SiHBr3* → SiBr3* + H* on C49 TiSi2(021) (Si-terminated, a < c < b setting) by RPBE//rev-vdW-DF2 (remark: not checked against measurements) -> ΔE_r (each adsorbed species calculated separately) -0.52 eV
the reaction SiF2* → SiF* + F* on Ru/Si-terminated CsCl-type RuSi(110) by r²SCAN+rVV10//rev-vdW-DF2 (remark: not checked against measurements) -> ΔE_r (each adsorbed species calculated separately) 0.88 eV
the reaction CH3NC(CH3)NCH2* → CH3NC(CH3)NCH* + H* on Al/Ni-terminated NiAl(110) by rev-vdW-DF2 (remark: not checked against measurements) -> ΔE_r (each adsorbed species calculated separately) 0.26 eV
otherwise clean Si(001)-2×1, reaction H* + H* → H2(g) (recombinative desorption) at facing atoms of two dimer rows (Si-H and Si-H), 2.36 nm² cell by r²SCAN+rVV10 (remark: not checked against measurements; a bare dimer is flat rather than buckled in some state; a state with two lone dangling bonds may have a lower, spin-polarized form) -> energy change of reaction, final state = separated products 1.91 eV
reaction Mo((CH3)3CN)2(N(CH3)2)2* + O* → Mo((CH3)3CN)2(CH3NCH2)(N(CH3)2)* + OH* on Mo(111) by RPBE//rev-vdW-DF2 (remark: this method puts whole depositions too far uphill) -> ΔE_r (each adsorbed species calculated separately) -0.31 eV
CCHNC* → CHC* + CN* on Co/Si-terminated CoSi(100) by optB88-vdW//rev-vdW-DF2 (remark: not checked against measurements) -> ΔE_r (each adsorbed species calculated separately) 0.30 eV
the reaction CH3NCH* → CH3NC* + H* on Rh(111) by rev-vdW-DF2 (remark: not checked against measurements) -> ΔE_r (each adsorbed species calculated separately) 0.02 eV
elementary step MoOCl3* → MoCl3* + O* on β-Mo2N(001) (Mo/N termination) by rev-vdW-DF2 (remark: this method puts whole depositions too far uphill) -> ΔE_r (each adsorbed species calculated separately) 0.98 eV
H-covered Si(001)-2×1 with unrebonded SB steps, reaction H* + H* → H2(g) (recombinative desorption) at two neighbouring atoms of a step's edge (Si-H and Ge-H), 4.73 nm² cell by HSE06-D3(BJ)//r²SCAN+rVV10 (remark: not checked against measurements; a state with two lone dangling bonds may have a lower, spin-polarized form) -> reaction energy ΔE before by-product desorption, products adsorbed 2.16 eV
Ag(111) with 0.9 Cl/nm² on the terrace, etch step *AgCl + *Cl → AgCl2(g) (the Ag is an adatom, and takes Cl from the terrace), A = 1.15 nm² per surface cell by rev-vdW-DF2//r²SCAN+rVV10 (remark: not checked against measurements; its electronic state is in doubt; the open-shell product is less sure) -> reaction energy with the separated products as the final state 3.06 eV, energy of the desorbed gaseous product relative to its adsorbed state 3.04 eV, negative of the adsorption energy of the gaseous product in its most stable adsorbed form found 3.24 eV
clean (111) facet of Cu, reaction CHO2* → H* + CO2 at a full inhibitor layer of HCOOH (bound by HCOOH → CHO2* + ½ H2; 6.7 per nm²), slab cell with a surface area of 1.48 nm² by RPBE//r²SCAN+rVV10 (remark: r2SCAN+rVV10 missed its lab check on layers' densities and losses; other bonds change too) -> ΔE_rxn (adsorbed products) -0.51 eV, overall reaction energy to the desorbed, non-interacting products -0.75 eV, energy cost of desorbing the volatile by-product -0.23 eV
*CH2NHC → *CH2NC + *H on CoSi2(111) (Si-terminated) by rev-vdW-DF2 (remark: not checked against measurements) -> ΔE_r (each adsorbed species calculated separately) 0.38 eV
amorphous Al2O3 surface bearing 7.2 OH groups per nm², reaction [C5H7O2]* + AlMe2(OiPr) → Me* + [C5H7O2]AlMe(OiPr)* (AlMe2(OiPr) = isopropoxodimethylaluminium) at a full inhibitor layer of acetylacetone (enol) (bound by Hacac + OH* → C5H7O2* + H2O; 3.6 per nm²), slab cell with a surface area of 1.11 nm² by optB88-vdW//r²SCAN+rVV10 (remark: not checked against measurements; a product has no bond to the surface, and might desorb; one patch of a glass that a learned potential made; the slab has a lower form) -> adsorbed-product state energy with respect to the isolated reactants -2.53 eV
*SiBr3Cl → *SiBr2Cl + *Br on NbSi2(10-12) (Si-terminated) by optB88-vdW//rev-vdW-DF2 (remark: not checked against measurements) -> ΔE_r (each adsorbed species calculated separately) -1.35 eV
a-InGaZnO4 slab with a surface OH concentration of 6.9 per nm², reaction O-H* + AlMe2(OiPr) → O-AlMe(OiPr)* + CH4 (first ligand exchange), lateral cell size 1.16 nm² by rev-vdW-DF2//r²SCAN+rVV10 (remark: not checked against measurements; one patch of a glass that a learned potential made) -> E(separated products) − E(separated reactants) -3.52 eV, pre-desorption reaction energy E_rxn (vs. separated reactants) -3.65 eV, energy change on desorption of the product molecule (adsorbed → gas) 0.14 eV
methylated amorphous SiO2 with 2.8 Si-CH3/nm² and 1.4 OH/nm² (model of SiOCH), reaction APTES → C9H22NO3Si* + H* (by N-H scission, opening one of the surface's Si-O bonds; APTES = (3-aminopropyl)triethoxysilane), slab cell with a surface area of 1.45 nm² by HSE06-D3(BJ)//r²SCAN+rVV10 (remark: not checked against measurements; one patch of a glass that a learned potential made; the slab may have a lower form) -> adsorbed-product state energy with respect to the isolated reactants -1.01 eV
dissociation of adsorbed CH4 into adsorbed CH3 and H on Co(0001) by RPBE//rev-vdW-DF2 (remark: not checked against measurements) -> ΔE_r (each adsorbed species calculated separately) 0.34 eV
surface reaction CHCHC(O)CHCCHC_ads → CCHCCHCO_ads + C2H2_ads over Ni(111) by optB88-vdW//rev-vdW-DF2 (remark: not checked against measurements) -> ΔE_r (each adsorbed species calculated separately) -0.34 eV
AlN(0001), with three F for every four top Al atoms, etch step *AlF2 + HF(g) → *AlF2-F + H (on 1 N) (HF splitting its H-F bond), 1.00 nm² slab model by HSE06-D3(BJ)//r²SCAN+rVV10 (remark: not checked against measurements; other bonds change too; the polar slab has an unscreened field; the product isn't quite the equation's) -> reaction energy from separated reactants to product -1.12 eV
amorphous Si2N2O with surface coverages of 1.7 nm⁻² for NH2, 3.4 nm⁻² for OH and 3.4 nm⁻² for NH, reaction N-H* + Ge2H6 → N-GeH3* + GeH4, slab cell with a surface area of 1.18 nm² by HSE06-D3(BJ)//r²SCAN+rVV10 (remark: not checked against measurements; its edge-sharing tetrahedra may be unusually reactive; one patch of a glass that a learned potential made; the slab has a lower form) -> adsorbed-product state energy with respect to the isolated reactants -0.23 eV, ΔE, separated reactants → separated products 0.15 eV, energy cost of desorbing the volatile by-product 0.38 eV
elementary step HCOOH* + F* → HCOO* + HF* on Ru(0001) by rev-vdW-DF2 (remark: not checked against measurements) -> ΔE_r (each adsorbed species calculated separately) -0.28 eV
*CHNH2 → *CHNH + *H on RuAl(100) (Al-terminated) by RPBE//rev-vdW-DF2 (remark: not checked against measurements) -> ΔE_r (each adsorbed species calculated separately) -0.76 eV
the reaction Ti(CH3)(NH3)Cl3* → Ti(CH3)Cl3* + NH3* on N/Ti-terminated TiN(100) by rev-vdW-DF2 (remark: this method puts whole depositions too far uphill) -> ΔE_r (each adsorbed species calculated separately) -0.01 eV
reaction Ir(MeCp)(chd)* + O* → Ir(cyclo[CH2CHCHCHCHCH])(MeCp)* + OH* on Ir(111), chd: 1,3-cyclohexadiene by r²SCAN+rVV10//rev-vdW-DF2 (remark: this method puts whole depositions too far uphill) -> ΔE_r (each adsorbed species calculated separately) -2.87 eV